Calculations on a F-for-O substitution (FO) in stishovite (silica) (1 in every 16 substituted) with DFT-r2SCAN yield a substitutional energy of 5.15 eV.
With SevenNet-0 (machine-learned potential), we obtain for a Ge-for-Si substitution (GeSi) (site 1 of 2) in monoclinic SrBaSi4 (space group P2/m) (1 in every 16 substituted) a substitutional energy of -0.12 eV.